Computed values

DFT-r2SCAN run on InSbSnS (R3m, rhombohedral) finished: lattice constant a = 4.798 Å, unit-cell parameter c = 18.59 Å
DFT-r2SCAN run on CaPtZnAl2 (I4mm, tetragonal) finished: lattice constant a = 4.150 Å, unit-cell parameter c = 11.06 Å, ρ_calc = 6.184 g/cm^3, average nearest-neighbor distance ⟨dNN⟩ = 2.633 Å, shortest nearest-neighbor distance = 2.490 Å
DFT-HSE06 run on SrSn2Se3 (Pmc21) finished: theoretical smallest direct gap = 0.690 eV
DFT-PBEsol run on NbSi2C3 (Imm2, orthorhombic) finished: average DOS within approximately ±0.2 eV of the Fermi level = 0.398 states/eV per atom, Voigt–Reuss–Hill shear modulus = 85.25 GPa, Hill Young's modulus EH = 224.7 GPa, VRH Poisson's ratio = 0.318, aggregate compressional wave velocity VP = 8.463 km/s, transverse wave speed cT in a polycrystalline solid = 4.372 km/s